At the r²SCAN level, orthorhombic Zr6C4Sb (space group Cmcm, no. 63) shows an unscreened free-electron (Drude) plasma energy of 2.55 eV, a minimum unscreened ħω_p over polarizations of 1.68 eV, an energy of the lowest-lying plasmon of 19.00 eV, a solar absorptance at zero transmittance of 51 %, a luminous transmittance T_lum for a 10 nm thin film of 29 % and a spectral width of the indefinite-permittivity range of 0.00 eV.
According to r²SCAN, monoclinic NiIr2Ge4 (space group C2/m, no. 12) has an unscreened free-electron (Drude) plasma energy of 3.91 eV, a minimum unscreened ħω_p over polarizations of 2.84 eV, an energy of the lowest-lying plasmon of 19.52 eV, a solar absorptance at zero transmittance of 48 %, a luminous transmittance T_lum for a 10 nm thin film of 25 % and a spectral width of the indefinite-permittivity range of 0.00 eV.
According to r²SCAN, trigonal YPt2CuSi2 (space group P-3m1, no. 164) has an unscreened free-electron (Drude) plasma energy of 6.06 eV, a minimum unscreened ħω_p over polarizations of 3.20 eV, an energy of the lowest-lying plasmon of 18.01 eV, a −ε1/ε2 at 633 nm of 0.35, a solar absorptance at zero transmittance of 38 % and a luminous transmittance T_lum for a 10 nm thin film of 41 %.
According to r²SCAN, Cu6AuGa2 (space group Immm) has an unscreened free-electron (Drude) plasma energy of 6.64 eV, a minimum unscreened ħω_p over polarizations of 5.75 eV, an energy of the lowest-lying plasmon of 13.21 eV, a −ε1/ε2 at 633 nm of 1.6, a solar absorptance at zero transmittance of 25 % and a luminous transmittance T_lum for a 10 nm thin film of 35 %.
At the r²SCAN level, tetragonal CaIrPdGa2 (space group P4/nmm, no. 129) shows an unscreened free-electron (Drude) plasma energy of 4.42 eV, a minimum unscreened ħω_p over polarizations of 4.23 eV, an energy of the lowest-lying plasmon of 13.85 eV, a −ε1/ε2 at 633 nm of 0.51, a solar absorptance at zero transmittance of 35 % and a luminous transmittance T_lum for a 10 nm thin film of 29 %.
According to r²SCAN, monoclinic ZrTaNb4 (space group C2/m, no. 12) has an unscreened free-electron (Drude) plasma energy of 6.25 eV, a minimum unscreened ħω_p over polarizations of 5.25 eV, an energy of the lowest-lying plasmon of 10.04 eV, a −ε1/ε2 at 633 nm of 0.34, a solar absorptance at zero transmittance of 31 % and a luminous transmittance T_lum for a 10 nm thin film of 27 %.
According to r²SCAN, D03 TaW3 has an unscreened free-electron (Drude) plasma energy of 7.05 eV, a −ε1/ε2 at 633 nm of 0.22, a solar absorptance at zero transmittance of 37 %, a luminous transmittance T_lum for a 10 nm thin film of 22 % and an average interband ε₂ between 800 and 2500 nm of 33.
According to r²SCAN, hexagonal Ba4SrGa5Sn (space group P-6m2, no. 187) has an unscreened free-electron (Drude) plasma energy of 2.49 eV, a minimum unscreened ħω_p over polarizations of 1.86 eV, an energy of the lowest-lying plasmon of 10.39 eV, a solar absorptance at zero transmittance of 49 %, a luminous transmittance T_lum for a 10 nm thin film of 24 % and a spectral width of the indefinite-permittivity range of 0.00 eV.